At the r2SCAN+rVV10 level, BaSrMnS3 (Pnma) shows an average Bader volume of Ba of 26.5 Å^3, an average Bader volume of Sr of 18.8 Å^3, an average Bader volume of Mn of 13.3 Å^3 and an average Bader volume of S of 31.1 Å^3.

According to r2SCAN meta-GGA, RhAgZn2 (P4/mmm) has a bulk resistivity times mean free path along the axis where the product is largest of 13.0 ×10⁻¹⁶ Ω m².

At the r2SCAN meta-GGA level, CaLa2PdIn3Ge2 (Amm2) shows an unscreened plasma energy of the conduction electrons of 2.77 eV, an unscreened plasma energy (minimum over polarisation directions) of 2.64 eV, a lowest-energy plasmon of 12.86 eV, an absorptance averaged over the solar spectrum in the opaque limit of 46 %, a visible transmittance T_vis at a film thickness of 10 nm of 20 % and a hyperbolic window width of 0.00 eV.

At the r2SCAN+rVV10 level, CuBrCl (Cmc21) shows an average volume per atom of 23 A^3/atom.

At the r2SCAN meta-GGA level, Ta2Mo3 (R-3m) shows a density of states at the Fermi level with spin-orbit coupling of 0.42 per eV per atom.

According to r2SCAN shifted to the HSE06 gap, CsCu5Se3 (Pmma) has a calculated optical absorption onset relative to Eg of 0.36 eV, a lowest photon energy with direct absorption coefficient α_dir ≥ 10 μm⁻¹ of 1.79 eV, an α_direct at λ = 589 nm of 18 per μm and an ideal solar conversion efficiency of a 0.5 micron thick PV cell without phonon-assisted absorption of 24.2 %.

According to r2SCAN meta-GGA, BaSr2Ga4 (Immm) has a hyperbolic window width of 0.00 eV and an average interband contribution to Im(ε) in the 800–2500 nm range of 19.

At the r2SCAN meta-GGA level, Zn3TeO6 (R3) shows a CBM effective mass of 0.27 m₀.

According to r2SCAN meta-GGA, Y4NiPd3 (Pm) has an Y 4d projected DOS at the Fermi level (states/eV per Y atom) of 0.87, a Ni 3d projected DOS at the Fermi level (states/eV per Ni atom) of 0.30 and a Pd 4d projected DOS at the Fermi level (states/eV per Pd atom) of 0.10.

At the r2SCAN shifted to the HSE06 gap level, SrCuCrS3 (Cmcm) shows a static index of refraction (electronic only) of 2.91, a high-frequency dielectric constant of 8.49, a real refractive index (589 nm) of 2.99, a Δn (long-wavelength limit) of 0.390, a birefringence (λ = 589 nm) of 0.511 and a lowest photon energy with direct absorption coefficient α_dir ≥ 1 μm⁻¹ of 1.30 eV.

At the r2SCAN meta-GGA level, HoGa3 (P63/mmc) shows a DOS at EF of 0.27 per eV per atom.

According to r2SCAN shifted to the HSE06 gap, BaBe2CdH8 (P-3m1) has an ordinary refractive index at 589 nm of 1.87 and a c-axis refractive index at 589 nm of 1.91.

At the r2SCAN meta-GGA level, ScO (P63/mmc) shows a shortest Sc–O distance of 2.23 Å.

According to r2SCAN+rVV10, Ba2CeCu2Te5 (C2/m) has a shortest Cu–Te distance of 2.61 Å, a shortest Ce–Te distance of 3.13 Å and a shortest Ba–Te distance of 3.43 Å.

According to r2SCAN+U+rVV10, CoOCl2 (Immm) has a shortest Co–O distance of 1.76 Å and a shortest Co–Cl distance of 2.39 Å.

According to r2SCAN+U, K4InPu3O12 (P-1) has a shortest Pu–O distance of 1.98 Å, a shortest In–O distance of 2.12 Å and a shortest K–O distance of 2.91 Å.